Task: estimate the LAK on r2SCAN geometries result for the F-43m phase of AlP with Sn-for-Al substitution at 6.25% of the Al positions (doping level 1.5×10²¹ cm⁻³) (periodic array of neutral dopants, at the undoped r2SCAN lattice, no spin-orbit coupling) (remark: the same calculation in HSE06 missed its lab check).
Answer: computed change in the band gap (undoped host with as many electrons in jellium) -0.013 eV, optical effective mass (undoped host with as many electrons in jellium) 0.483 m_e and unscreened plasma energy (undoped host with as many electrons in jellium) 2.08 eV

Task: estimate the HSE06-D3(BJ) on r2SCAN+rVV10 geometries result for a bilayer of PtSSe (Se-Pt-S from the bottom) on H-MoTe2 midway between AbA BcA and AbA CaB stacking (sites lettered from the bottom, anions in capitals, strained to a common lattice) (remark: not checked against measurements; sensitive to the layer spacing, which this method didn't relax).
Answer: energy relative to AbA BcA stacking 45.18 meV per unit cell

Q: What does ωB97M-V//ωB97X-D3(BJ) give for the product complex of the gas-phase protolysis TaH3Cp2 + N2H4 → TaH3(NH2NH)Cp + CpH (singlet) (remark: not checked against measurements)?
A: The enthalpy at 298 K relative to the separated reactants is 65.1 kJ/mol.

Task: estimate the PBEsol on r2SCAN geometries result for vacancy-mediated aluminum diffusion in hafnium carbide [Fm-3m] (on Hf's site, paired with a vacancy of Hf) (remark: not checked against measurements).
Answer: solute-vacancy binding energy (positive if they attract) 1.26 eV

Q: What does rev-vdW-DF2 give for HCOOH* dissociation into HCO* and OH* on Ru(0001) with 2.9 preadsorbed CH2CHCH2 per nm² (1.02 nm² cell) (remark: this method missed its lab check on clean surfaces' barriers; any barrier to entering the layer is left out)?
A: The energy of the transition state relative to the gas-phase reactant is -0.61 eV.

Task: estimate the LAK on r2SCAN geometries result for an O atom (bonded to 2 In and 1 Ga at 1.84 to 2.14 Å) in non-crystalline In-Ga oxide of metal composition In:Ga = 1:1 (defect-free, quenched sample 7) (remark: such values missed their lab check; a learned potential made the glass).
Answer: quadrupole coupling C_Q of ¹⁷O 4.83 MHz

Q: What does ωB97M-V/SMD//B3LYP-D4 give for TS-2 of the water attack cleaving the Si–Si bond in Si(SiH3)F2-SiH3, a silicon cluster model, in aqueous solution (4 further explicit waters, in pure water, associative path; at this point: Si-Si breaks and H transfer)?
A: The Si-Si Wiberg bond order (bond to the leaving group) is 0.14, the intrinsic atomic orbital charge on the central Si is 1.57 e and the intrinsic atomic orbital charge on the leaving Si is -0.25 e.

Q: What does HSE06 give for a substitutional iron impurity at the aluminum site (Fe_{Al}) in ordered In0.5Al0.5P [P-4m2] (remark: this method missed its lab check on levels)?
A: The emission width at 300 K (electron capture at charge 0) is 0.22 eV.